{"compound": "trigonal NiZnInBi", "space_group": "No. 156", "method": "GGA-PBE", "density of states within about 0.2 eV of the Fermi level [states/eV per atom]": 0.392, "mean Fermi velocity [10⁵ m/s]": 8.134}
{"compound": "monoclinic CrTiCN", "space_group": "No. 8", "system": "+1.5% biaxial strain in the (001) plane, other dimensions held", "method": "GGA-PBEsol", "mean distance to the nearest neighbour [Å]": 2.073, "shortest distance from N to its first shell of neighbours [Å]": 2.103, "longest distance from N to its first shell of neighbours [Å]": 2.125}